{"compound": "Si(111), with one H on each top Si atom", "system": "etch step (*Si)SiCl3 + H2O(g) → *SiH + SiCl3(OH)(g) (H2O breaking the last Si-Si back bond), 1.15 nm² cell", "method": "RPBE//r2SCAN+rVV10", "remark": "r2SCAN+rVV10 missed its lab check on barriers", "activation barrier relative to the adsorbed reactants [eV]": 1.74, "transition-state energy relative to the separated reactants [eV]": 1.81, "backward activation energy Ea,b (adsorbed products as reference) [eV]": 2.73, "overall activation energy (maximum energy rise from any state to any later state, desorption included) [eV]": 1.81}
{"compound": "amorphous SiO2 surface bearing 1.4 free OH groups per square nanometer", "system": "etch step (*O)3Si(OH) + HCl(g) → (*O)3SiCl + H2O(g) (HCl replacing OH), surface Si with pre-reaction bonds to O of 1.62, 1.63, 1.65 and 1.66 Å, of which the 1.62 Å one breaks, lateral cell area 1.45 nm²", "method": "RPBE//r2SCAN+rVV10", "remark": "r2SCAN+rVV10 missed its lab check on barriers; one patch of a glass that a learned potential made; one site of one small amorphous model; the surface is metastable, as it has a lower form", "activation barrier relative to the adsorbed reactants [eV]": 1.09, "transition-state energy relative to the separated reactants [eV]": 1.07, "backward activation energy Ea,b (adsorbed products as reference) [eV]": 0.32}